formula, symmetry, case, functional, remark, result, experimental value
orthorhombic Nb2HfC3, Immm, -, HSE06 hybrid DFT, without LO-TO splitting, highest zone-center phonon 659 cm-1, -
monoclinic Ba4RhAsBr2, P2/m, -, DFT (PBEsol), -, shear modulus (Hill average) 15.87 GPa; Young's modulus (Hill average) 40.56 GPa; Poisson's ratio (Hill average) 0.278; longitudinal speed of sound in a polycrystal 3.144 km/s; transverse speed of sound in a polycrystal 1.744 km/s; elastic Debye temperature 176.3 K, -
orthorhombic TaAu, Pmmn, -, MS-PBEl, -, volume 17 Å³/atom, -
monoclinic Be2SnGeBi2As2, C2, -, HSE06 hybrid DFT, -, volume 25 Å³/atom, -
hexagonal Pd6GeSi2, P-62m, -, WC, -, volume 14 Å³/atom, -
tetragonal V4CrFe, P4/mmm, "+2% (001) biaxial strain, out-of-plane dimension fixed", HSE06 hybrid DFT, -, "density of states within about 0.2 eV of the Fermi level 0.461 states/eV per atom; energy relative to the unstrained cell 17.26 meV/atom; mean in-plane stress, positive in tension 10.76 GPa", -
SrRu2P2, I4/mmm, -, DFT-LDA, -, density of states within about 0.2 eV of the Fermi level 0.320 states/eV per atom, -
monoclinic H2CdO2, -, +1% (001) biaxial strain, r2SCAN meta-GGA, -, lowest optical phonon at the zone centre (negative if imaginary) 70.82 cm⁻¹; mean electronic relative permittivity 3.216; long-wavelength refractive index (mean over directions) 1.793, "unstrained H2CdO2 (P-3m1): refractive index 1.802 (at 589 nm, in the basal plane)"
Na2SnTeO6, R3, -1% uniaxial strain along [0001], r2SCAN meta-GGA, -, static dielectric constant 7, -
high-cristobalite aluminum phosphate, -, -, r2SCAN meta-GGA, -, lowest optical phonon at the zone centre (negative if imaginary) -85.30 cm⁻¹, -
orthorhombic CaPbHf2O6, Imm2, -, r2SCAN meta-GGA, -, lattice constant a 5.783 Å; lattice constant b 8.055 Å; lattice constant c 5.749 Å; density 8.685 g/cm³; mean distance to the nearest neighbour 2.152 Å; shortest distance from Pb to its first shell of neighbours 2.511 Å, -
rhombohedral MgLu2SnO6, R-3, -, DFT (PBEsol), -, shear modulus (Hill average) 65.71 GPa; Young's modulus (Hill average) 166.5 GPa; elastic constant C11 248.0 GPa; elastic constant C12 107.4 GPa; elastic constant C13 58.34 GPa, -